DFT results

r2SCAN+rVV10 shifted to the HSE06 gap run on Sr2UNpS6 (P21/c) finished: calculated onset–gap separation (E_onset − E_gap) = 0.09 eV, lowest photon energy with direct absorption coefficient α_dir ≥ 10 μm⁻¹ = 2.24 eV, coefficient of direct absorption for 589 nm light = 0.78 per μm, ideal PCE at 0.5 μm absorber thickness (direct transitions only) = 19.7 %
r2SCAN+rVV10 run on C24H34O6 (C2) finished: ⟨V_Bader⟩(C) = 8.9 Å^3, ⟨V_Bader⟩(H) = 6.5 Å^3, ⟨V_Bader⟩(O) = 14.1 Å^3
r2SCAN+U run on K2CuF4 (I4/mmm) finished: Cu–F nearest-neighbor distance = 1.91 Å, K–F nearest-neighbor distance = 2.61 Å
r2SCAN+U run on FeVSbO6 (P42nm) finished: DOS effective mass md* of the conduction band = 13 m_e, CB effective density of states at 300 K = 1.1e+21 cm⁻³, splitting between the lowest CB and the next like-spin CB = 0.00 eV, mh* = 8.6 m_e, hole density-of-states effective mass = 12 m_e, effective density of states in the valence band at 300 K = 1.1e+21 cm⁻³